At the r2SCAN level, ScNb3Ru4 (Pmmm) shows a plasma energy ħω_p of 4.39 eV, a v_F,rms of 3.71 ×10⁵ m/s, a figure of merit ρ_0λ of 11.0 ×10⁻¹⁶ Ω m², a minimum plasma frequency of 3.23 eV, a plasma frequency along the direction where it is highest of 5.05 eV and a figure of merit ρλ along the optimal transport axis of 8.26 ×10⁻¹⁶ Ω m².

At the r2SCAN level, CaPtAl4 (Pmma) shows an occupation n_5d per Pt atom of 9.0, a centroid of the occupied Pt 5d PDOS (E_F = 0) of -5.42 eV, an occupation n_3p per Al atom of 2.3 and a centroid of the occupied Al 3p PDOS (E_F = 0) of -4.06 eV.